DFT results

TiSiN₂O (Cc); mBJ; mean electron mass 4.75 m_e
GaScYN₃ (P3m1); revPBE; mean electron mass 0.36 m_e
InAl4P5 (R3m), -0.5% uniaxial strain along [0001]; PBEsol; mean electron mass 0.33 m_e
Cs2ZrBr3I3 (R3m); r2SCAN (remark: doubtful); mean electron mass 1.55 m_e
CdHg5Te6 (C2), +1% biaxial strain in the (001) plane; LDA (remark: doubtful); mean electron mass 0.27 m_e
ScAuSe₂ (P3m1); r2SCAN (remark: doubtful: the gap is so narrow that the bands may be inverted); mean electron mass 0.05 m_e
SbGa₃Al₂N₆ (Cm); PBE; mean electron mass 0.90 m_e
Sn₂ZrHfS₈ (C2/m), +1% uniaxial strain along [010]; PBE (remark: doubtful: the gap is so narrow that the bands may be inverted); mean electron mass 0.18 m_e
Na2CdSiO4 (C2221); PBEsol; mean electron mass 0.43 m_e
BaSrTi2O6 (P4/mmm); WC; mean electron mass 0.55 m_e
Sn₂Rb₂O₃ (R3̄m); PBE; mean electron mass 0.33 m_e
SnTi₂Pb₃O₉ (Cm), +1.5% biaxial strain in the (001) plane, other dimensions held; PBE; mean electron mass 0.99 m_e